DFT results

Within transition-state theory on ωB97M-V//r2SCAN+rVV10, the reaction O-[C3H9Si]* + HfCl4 → O-HfCl3* + [C3H9Si]Cl at a full inhibitor layer of (dimethylamino)trimethylsilane (bound by SiMe3(NMe2) + H* → SiC3H9* + C2H7N; 3.1 per nm²), less one molecule per cell, on ($\bar{1}$11) facet of monoclinic HfO$_2$ bearing 2.3 terminal and 2.3 bridging hydroxyl (OH) groups per square nanometer (1.31 nm² surface unit cell, gas-phase pressure of 10 Pa) (remark: not checked against measurements; the reference layer relaxed to a lower form; with estimated vibrations) is found to have a decadic logarithm of the rate coefficient in s⁻¹ for reaction out of the adsorbed state at 250 °C of -2.0.
The reaction Ru(tmm)(CO)3 → Ru(tmm)(CO)2* + CO* (Ru(tmm)(CO)3 = tricarbonyl(trimethylenemethane)ruthenium) at a full inhibitor layer of isopropanol (bound by iPrOH → C3H7O* + ½ H2; 3.4 per nm²) on bare (111) face of copper (1.48 nm² surface unit cell, gas-phase pressure of 10 Pa) was studied in transition-state theory on optB88-vdW//r2SCAN+rVV10 (remark: not checked against measurements; from a constrained structure, not a true saddle; the inhibitors move aside, over an unknown barrier; the top may be a constrained point on the way into the layer; with estimated vibrations), where its decadic logarithm of the rate coefficient in s⁻¹ for reaction out of the adsorbed state at 250 °C equals -3.5, its log10(k$_{rev}$/s⁻¹) at 250 °C equals 8.8 and its log10 of the forward rate per site in s⁻¹ at 250 °C, ignoring the reverse reaction equals -11.5.